Calculated properties

| compound | system | theory | remark | result |
|---|---|---|---|---|
| gas-phase reaction SiF3(SMe) → SiF3 + SMe | - | r²SCAN-D4//PBE0-D3(BJ) | not checked against measurements | DH_298 (bond dissociation enthalpy) 370.3 kJ/mol |
| the gas-phase reaction Hf(iPr)Cl3 → HfCl3 + iPr | - | ωB97M(2)//PBE0-D3(BJ) | not checked against measurements | DH_298 (bond dissociation enthalpy) 293.6 kJ/mol |
| gas-phase reaction Cr(CO)5(PF3) → Cr(CO)5 + PF3 | - | ωB97M-V//PBE0-D3(BJ) | this method missed its lab check | DH_298 (bond dissociation enthalpy) 161.5 kJ/mol; ΔG_rxn at 298 K and 1 bar 113 kJ/mol; ΔG_rxn at 500 K and 1 bar 77 kJ/mol; ΔG_rxn at 700 K and 1 bar 43 kJ/mol |
| the gas-phase reaction Fe(C5Me5)2 → Fe(C5Me5) + C5Me5 | - | r²SCAN-D4//PBE0-D3(BJ) | not checked against measurements; the functionals disagree widely | DH_298 (bond dissociation enthalpy) 457.0 kJ/mol |
| gas-phase reaction SiF4(NMe3) → SiF4 + NMe3 | - | ωB97M(2)//PBE0-D3(BJ) | not checked against measurements | DH_298 (bond dissociation enthalpy) 51.2 kJ/mol |
| gas-phase reaction ScCl2(SH) → ScCl2 + SH | - | ωB97M-V//PBE0-D3(BJ) | not checked against measurements | DH_298 (bond dissociation enthalpy) 372.7 kJ/mol; ΔG_rxn at 298 K and 1 bar 331 kJ/mol; ΔG_rxn at 500 K and 1 bar 302 kJ/mol; ΔG_rxn at 700 K and 1 bar 273 kJ/mol |
| the gas-phase reaction GeH2(PMe3) → GeH2 + PMe3 | - | ωB97M(2)//PBE0-D3(BJ) | not checked against measurements | DH_298 (bond dissociation enthalpy) 142.1 kJ/mol |
| gas-phase reaction Ir(thd)3 → Ir(thd)2 + thd | thd: 2,2,6,6-tetramethyl-3,5-heptanedionato | ωB97M-V//PBE0-D3(BJ) | not checked against measurements | DH_298 (bond dissociation enthalpy) 340.5 kJ/mol; ΔG_rxn at 298 K and 1 bar 264 kJ/mol; ΔG_rxn at 500 K and 1 bar 210 kJ/mol; ΔG_rxn at 700 K and 1 bar 157 kJ/mol |
| the gas-phase reaction Ru(dmamp)2 → Ru(dmamp) + dmamp | dmamp: 1-dimethylamino-2-methyl-2-propoxo | ωB97M(2)//PBE0-D3(BJ) | not checked against measurements; a ground state's spin is unsure | DH_298 (bond dissociation enthalpy) 525.7 kJ/mol |
| gas-phase reaction Mg(acac)2(SMe2) → Mg(acac)2 + Me2S | acac: acetylacetonato | PBE0-D3(BJ) | not checked against measurements | DH_298 (bond dissociation enthalpy) 35.4 kJ/mol; entropy change of the reaction at 298 K and 1 bar 147 J/(mol K) |
| gas-phase reaction MoF2(OH)3 → MoF(OH)3 + F | - | r²SCAN-D4//PBE0-D3(BJ) | - | DH_298 (bond dissociation enthalpy) 463.8 kJ/mol |
| the gas-phase reaction NbEtCl4 → NbCl4 + Et | - | r²SCAN-D4//PBE0-D3(BJ) | not checked against measurements | DH_298 (bond dissociation enthalpy) 149.5 kJ/mol |
| gas-phase reaction Ga(dmamp) → Ga + dmamp | dmamp: 1-dimethylamino-2-methyl-2-propoxo | r²SCAN-D4//PBE0-D3(BJ) | not checked against measurements | DH_298 (bond dissociation enthalpy) 397.4 kJ/mol |
| the gas-phase reaction WCl5(C2H4) → WCl5 + C2H4 | - | CCSD(T)//PBE0-D3(BJ) | spin-orbit coupling is treated only roughly | DH_298 (bond dissociation enthalpy) 29.4 kJ/mol |
| gas-phase reaction Se(NCO)2 → Se(NCO) + NCO | - | ωB97M-V//PBE0-D3(BJ) | not checked against measurements | DH_298 (bond dissociation enthalpy) 246.0 kJ/mol; ΔG_rxn at 298 K and 1 bar 201 kJ/mol; ΔG_rxn at 500 K and 1 bar 168 kJ/mol; ΔG_rxn at 700 K and 1 bar 135 kJ/mol |
| gas-phase reaction BCl2(NHEt) → BCl2 + NHEt | - | ωB97M(2)//PBE0-D3(BJ) | not checked against measurements | DH_298 (bond dissociation enthalpy) 554.0 kJ/mol |